[PBEsol] Mg₃Cd₃Zn₂Se₈ (P-4), Sb_Cd (site 2 of 2), sublattice concentration 1/6 (remark: doubtful): net spin moment of the cell = 0.333 μB, largest spin moment on one atom = 0.100 μB
[r2SCAN] Fe₃As (Pm-3n), Si_As, sublattice concentration 1/8 (remark: doubtful): net spin moment of the cell = 63.3 μB
[PBEsol+U] rhombohedral potassium niobium oxide (R3m), Ni_Nb, x_Ni = 25% (remark: doubtful: the moment doesn't fit the electron count, so bands are partly filled on this k-mesh): net spin moment of the cell = 1.74 μB, largest spin moment on one atom = 0.973 μB
[PBEsol] Pb3Zn3V2TeO14 (P321), Al substituting for Pb, 1 in 6: net spin moment of the cell = 1 μB, largest spin moment on one atom = 0.144 μB
[LDA] ZrSn3S6Se2 (P3m1), As substituting for S (site 4 of 6), 1 in 18: net spin moment of the cell = 0.999 μB, largest spin moment on one atom = 0.221 μB
[r2SCAN] TiGaF₆ (R-3), neutral Vac_Ti, supercell of 32 atoms: net spin moment of the cell = 0.000 μB, largest spin moment on one atom = 0.000 μB
[PBEsol] rutile germania (P4₂/mnm), Ta_Ge, sublattice concentration 1/8 (remark: doubtful: the moment doesn't fit the electron count, so bands are partly filled on this k-mesh): net spin moment of the cell = 0.647 μB, largest spin moment on one atom = 0.241 μB
[r2SCAN] half-Heusler TiPtGe (F-43m), Lu_Pt, sublattice concentration 1/8: net spin moment of the cell = 3 μB, largest spin moment on one atom = 1.240 μB
[r2SCAN] kotoite-type Co₃B₂O₆, Fe_Co (site 1 of 2), sublattice concentration 1/12 (remark: not the ground state): net spin moment of the cell = 37 μB, largest spin moment on one atom = 3.563 μB
[r2SCAN] Sr₃IrO₆ (R-3), S_O (site 1 of 2), sublattice concentration 1/24 (remark: not the ground state): net spin moment of the cell = 12 μB, largest spin moment on one atom = 1.398 μB
[optB88-vdW] SrCaMnO₄ (I4mm), neutral Vac_Sr, supercell of 28 atoms (remark: doubtful: the moment doesn't fit the electron count, so bands are partly filled on this k-mesh): net spin moment of the cell = 0.572 μB, largest spin moment on one atom = 2.229 μB
[PBEsol] CsNiC3N3S3 (P21/c), neutral C vacancy (site 3 of 3), 44-atom cell: net spin moment of the cell = 6 μB, largest spin moment on one atom = 1.420 μB